{"formula": "alpha-GaN", "case": "(Mn_Ga–V_N) defect complex, charge 0, spin 5/2, about Cs symmetry, nucleus: Ga with 4 N at 1.92 to 1.97 Å, 3.25 Å from the atom with the most spin, mean of 2 alike", "xc": "HSE06 hybrid DFT", "remark": "the isotropic part lacks core polarization", "⁶⁹Ga A-tensor eigenvalue of least magnitude [MHz]": 6.94, "middle principal value of A(⁶⁹Ga) by magnitude [MHz]": 7.49, "largest-magnitude principal value of the ⁶⁹Ga hyperfine tensor [MHz]": 9.22}
{"formula": "amorphous SiO2 with one OH group to six Si (modelled as Si36O75H6)", "case": "reaction Si-O + CH3OH → Si-OCH3 + H-O of one molecule with one Si-O bond, at one 1.64 Å bond picked as typical, with the attacked Si bonded to 4 O, and the leaving O to 2 Si at an angle of 132° to the bond, in the product", "xc": "r2SCAN+rVV10", "remark": "the glass is a bond-switching model", "attacked-Si Bader charge [e]": 3.26, "Bader charge q(O) of the leaving atom [e]": -1.48, "net Bader charge on the reacting molecule's O [e]": -1.43, "Bader effective charge of the H atom that undergoes transfer [e]": 0.67}
{"formula": "the gas-phase ligand exchange RuOF4 + SiCl4 → RuOClF3 + SiCl3F", "xc": "transition-state theory with Eckart tunneling on ωB97M-V//ωB97X-D3(BJ)", "remark": "not checked against measurements", "log10 P_rxn (per collision, T = 100 °C, high-pressure limit)": -13.5, "log10 P_rxn (per collision, T = 200 °C, high-pressure limit)": -11.8, "log10 P_rxn (per collision, T = 300 °C, high-pressure limit)": -10.7, "log10 P_rxn (per collision, T = 400 °C, high-pressure limit)": -9.8}
{"formula": "Ba-doped antipolar orthorhombic Pbca Hf0.5Zr0.5O2 with 3.12% Ba on the cation sites and 1.56% charge-compensating O vacancies on the O sites", "case": "clamped to the polar phase's (001) plane at -1% biaxial strain, in its own lowest orientation, one quasi-random Zr16Hf15BaO63 cell", "xc": "r2SCAN+rVV10", "remark": "not checked against measurements", "total energy difference with respect to the Pca2_1 ferroelectric film [meV per formula unit]": -22.0}
{"formula": "a-In–Ga–Zn–O with cation ratio In:Ga:Zn = 3:2:1", "case": "O atom (bonded to 4 In; 3.61 Å from the defect) at interstitial H (charge -1; as a hydroxyl; nearest metals Ga at 2.4 Å, Ga at 2.5 Å, Zn at 2.5 Å, In at 2.7 Å and In at 2.7 Å)", "xc": "LAK on r2SCAN geometries", "remark": "such values missed their lab check; a learned potential made the glass; it may ionize in a larger cell; metals trap two of the electrons, and in HSE06 such forms are almost never as stable as charge +1", "C_Q (e²qQ/h) of ¹⁷O [MHz]": 3.19}
{"formula": "Au monomer on V(110)", "xc": "r2SCAN+rVV10", "remark": "this method missed its lab check on barriers; the slab's magnetism may be an artefact", "E_d (hopping, easiest direction) [eV]": 0.315}
{"formula": "Si-I", "case": "(B_Si–N_Si) defect complex, net spin 0 μB at charge 0 and 1 μB at charge -1", "xc": "HSE06 hybrid DFT", "charge-state transition level (0/-1) referenced to the VBM [eV]": 0.98, "charge-state transition level (0/-1) under the CBM [eV]": 0.16}
{"formula": "the reaction SiH2SiH* → SiH2* + SiH* on Co/Si-terminated CoSi2(110)", "xc": "optB88-vdW//rev-vdW-DF2", "remark": "not checked against measurements", "reaction energy at infinite separation of the adsorbed species [eV]": 0.24}
{"formula": "water attack on cluster-modeled ZrO2 (Zr(OH)F2-OZr(OH)3) with Zr-O bond rupture in aqueous solution", "case": "3 further explicit waters, in pure water, hydrolysis", "xc": "r2SCAN-D4/SMD//B3LYP-D4", "remark": "this method missed its lab check; the metal has fewer neighbors than in many solids, so may react far more easily than its film; the metal may hold too few waters; ωB97M-V's barriers on metals are below measured ones; forms with a further bridge, which can be much lower, were left out", "activation free energy at 25 °C (largest rise from the reactants or any earlier minimum) [kJ mol⁻¹]": 46.0, "log10 of the reaction rate per bond in 1/s from the Eyring equation for pure water at 25 °C": 4.7}
{"formula": "the reaction Al(CH3CH(CH2)CH3)(N(CH3)2)* → Al(CH3CH(CH2)CH3)* + N(CH3)2* on Al-terminated D023-ZrAl3(110)", "xc": "rev-vdW-DF2", "remark": "this method puts whole depositions too far uphill", "reaction energy at infinite separation of the adsorbed species [eV]": -0.02}
{"formula": "V_Si near the Si3N4/Si(111) interface", "case": "0.7 Å into the Si from interface 1, at a site bonded to 1 N + 3 Si", "xc": "HSE06 hybrid DFT", "remark": "one site in one model", "net magnetic moment (spin only) in charge state -2 [μ_B]": 0.00, "shortest N–Si separation across the vacancy, charge state -2 [angstrom]": 1.79}
{"formula": "parallel bilayer of CdI2-type ZnBr2 on ZrS2 sliding from AbC AbC to AbC BcA stacking", "case": "sites lettered from the bottom, anions in capitals, strained to a common lattice", "xc": "r2SCAN+rVV10", "remark": "not checked against measurements; the shear stress is rough", "peak interlayer shear stress out of AbC AbC stacking [MPa]": 294}